First-principles data

Task: estimate the BEEF-vdW on rev-vdW-DF2 geometries result for an ordered monolayer of the carboxylic acid C9H18O2 (R-COOH → RCOO* + ½ H2, R = octyl) on bare Ag(111) surface (3.97 molecules per nm², 2 per cell) (remark: this kind of calculation missed its lab check; such changes were mostly too negative).
Answer: ΔΦ -0.02 eV

Task: estimate the transition-state theory on PBE0-D3(BJ) result for the gas-phase reaction SiH3(NHEt) → SiH4 + HN=CHMe (remark: not checked against measurements).
Answer: log10 of the high-pressure-limit rate constant in s⁻¹ at 200 °C -20.9, log10 of the high-pressure-limit rate constant in s⁻¹ at 300 °C -15.0 and log10 of the high-pressure-limit rate constant in s⁻¹ at 400 °C -10.9

Task: estimate the PBE0-D3(BJ) result for gaseous cyclo[C(C(CH3)2)CHCHC(CH2)CHCH].
Answer: smallest C-H internuclear separation 1.080 Å, longest carbon-hydrogen bond length 1.10 Å, d_min(C-C) 1.340 Å and length of the longest C-C bond 1.49 Å

Task: estimate the optB88-vdW//rev-vdW-DF2 result for CH3CO(ads) → CH2CO(ads) + H(ads) on the W(110) surface (remark: the same calculation in rev-vdW-DF2 missed its lab check).
Answer: activation energy from the adsorbed reactant 0.46 eV

Task: estimate the ωB97M-V//r2SCAN+rVV10 result for the reaction SiH4(g) + H* → SiH3* + H2(g) (exchange with a surface group; the molecule's H atom bonds to the surface group's H atom, and the rest of the molecule stays on the surface) at a surface N adatom on AlN(0001)-2×2, N adatom structure, H-covered (1.00 nm² cell) (remark: not checked against measurements; other bonds change too; the product isn't quite the equation's).
Answer: reaction energy with both reactants and products at infinite separation 2.41 eV and energy needed to release the adsorbed product into the gas phase 0.10 eV

Task: estimate the LDA on r2SCAN+rVV10 geometries result for a vacuum-separated Hf0.5Zr0.5O2 (001) slab containing 6 cation layers and constructed from the monoclinic structure (space group P21/c) (Hf and Zr in alternate planes, with 1 × (3 O replaced by 2 N) on each face per 27 Å² cell) (remark: not checked against measurements).
Answer: surface energy σ (mean of both faces, relative to the crystal and free NH3 and H2O at 0 K) 5.18 J/m^2, E_rel w.r.t. bulk monoclinic P21/c, NH3(g) and H2O(g) at 0 K 1433.8 meV per cation, parent-crystal ΔE vs. bulk monoclinic (P21/c) 0.3 meV per cation, reaction energy per 3 O replaced by 2 N in the bare film, consuming NH3 and releasing H2O (negative if favorable) 5.437 eV and magnitude of the vacuum potential step across the slab 0.05 eV

Q: What does PBEsol on r2SCAN+rVV10 geometries give for a free-standing (100) film of 8 cation layers cut from rock salt (Fm-3m) MgO (2×2 cell, with 1 NH3 taken up on each face per 35 Å² cell) (remark: not checked against measurements; sensitive to the arrangement of H)?
A: The magnitude of the vacuum potential step across the slab is 0.00 eV.

Q: What does r2SCAN meta-GGA give for wurtzite Al0.75Sc0.25N with B on 12.5% of the cation sites (stress-free, one quasi-random Al30Sc12B6N48 cell)?
A: The static dielectric constant perpendicular to c at fixed strain is 10.58 and the c-axis static dielectric constant, strain-clamped is 13.97.

Task: estimate the rev-vdW-DF2 on r2SCAN+rVV10 geometries result for the reaction Si-O + HF → Si-F + H-O of one molecule with one Si-O bond in amorphous Hf2Si2O5N2 (at one 1.6 Å bond picked for a low transition state, with the attacked Si bonded to 3 O and 1 N, and the leaving O to 1 Si and 1 Hf at an angle of 137° to the bond) (remark: barely checked against measurements; a learned potential made the glass; other bonds change too; probably about 0.2 eV too low, to judge by coupled cluster on molecules; the search is unsure in glasses with a metal; the highest of 2 saddles; the attacked bond doesn't fully break).
Answer: ΔE‡ (relative to the separated gas molecule and glass) -0.30 eV

Task: estimate the r2SCAN+rVV10 result for a surface Ti atom (bonded to 3 O, and to 2 F of the adsorbate; 1.0 Å above the adsorbate-free surface's top heavy atom) beside reacted XeF2 (split into Xe (with no bond to the surface) and 2 × F (on Ti)) on TiN(111), with a full layer of O in the places of the next N, and H on one O in three (coverage 1.08 per nm²) (remark: an idealized termination; other products may be lower).
Answer: shortest Ti–O bond 1.83 Å, largest bond length d(Ti–O) 2.27 Å, minimum substrate–adsorbate bond length d(Ti–F) 1.80 Å and distance from Ti to its farthest bonded F neighbour in the adsorbate 1.82 Å

Task: estimate the r2SCAN+rVV10 result for the perovskite compound YScO3 (stress-free, space group Pnma, pseudocubic axes a ≤ b ≤ c) (remark: this method missed its lab check).
Answer: soft-mode frequency along the a axis 191 cm-1, soft-mode frequency along the b axis 191 cm-1, soft-mode frequency (E ∥ c) 119 cm-1, relative weight of the soft mode in the phonon part of the permittivity (E ∥ a) 0.27, relative contribution of the soft mode to the lattice dielectric constant along b 0.27 and relative weight of the soft mode in the phonon part of the permittivity (E ∥ c) 0.68

Task: estimate the GGA-PBEsol result for polar orthorhombic (Pca21) ZrO2 with Ce on 6.25% of the cation sites ((111) film at -2% biaxial strain, one quasi-random Zr30Ce2O64 cell, single domain, axis 1 the long one and 3 along the polarization as counted from fluorite) (remark: not checked against measurements).
Answer: piezoelectric coefficient e33 -2.17 C/m2, piezoelectric coefficient e31 -1.13 C/m2, piezoelectric coefficient e32 -1.94 C/m2, piezoelectric coefficient e15 -0.11 C/m2 and piezoelectric coefficient e24 0.84 C/m2

Q: What does HSE06 ΔSCF on r2SCAN geometries give for an O atom (neighbours Zn at 1.87 Å (which has 4 O), Zn at 1.92 Å (4 O), In at 2.12 Å (5 O); 3.22 Å from the defect) at an O vacancy (charge +2; the missing O was bonded to 1 In, 1 Ga and 2 Zn; nearest metals Zn at 2.4 Å, Zn at 2.4 Å, Ga at 2.6 Å, Zn at 3.3 Å and Ga at 3.4 Å) in amorphous InGaZnO_x (In/Ga/Zn molar ratio 1/1/2) (remark: not checked against measurements; a learned potential made the glass; includes a lasting rearrangement of the glass; without the cell's charged background, about 0.2 eV higher per unit of positive charge)?
A: The core-electron binding energy shift ΔCEBE of O 1s from the O mean in the defect-free film is -0.96 eV.

Q: What does r2SCAN+rVV10 give for Yb-substituted polar orthorhombic Hf0.5Zr0.5O2 with Yb on 6.25% of cation sites and 1.56% of the O sites vacant to compensate it (stress-free, one quasi-random Hf15Zr15Yb2O63 cell, single domain, axis 1 the long one and 3 along the polarization as counted from fluorite) (remark: not checked against measurements)?
A: The elastic constant C11 is 378 GPa, the elastic constant C22 is 389 GPa, the elastic constant C33 is 384 GPa, the elastic constant C23 is 129 GPa, the elastic constant C13 is 118 GPa and the elastic constant C12 is 152 GPa.

Task: estimate the r2SCAN meta-GGA result for an O atom (bonded to 1 Ga and 3 Zn; 2.98 Å from the defect) at an O vacancy holding two H (charge +2; as one H on metal and a hydroxyl; the missing O was bonded to 1 In, 1 Ga and 2 Zn; nearest metals Ga at 1.7 Å, Zn at 2.1 Å, Zn at 2.3 Å, In at 2.8 Å and Ga at 3.5 Å) in amorphous In-Ga-Zn oxide (In:Ga:Zn = 1:3:2) (remark: such values missed their lab check; a learned potential made the glass).
Answer: ¹⁷O quadrupole coupling constant (C_Q) 2.87 MHz and asymmetry parameter η of the electric field gradient tensor 0.49

Q: What does optB88-vdW//PBE0-D3(BJ) give for the gas-phase reaction CH3NHCHCH2 → CH2CHNH + CH3?
A: The ΔH_298K of reaction is 287.4 kJ mol⁻¹.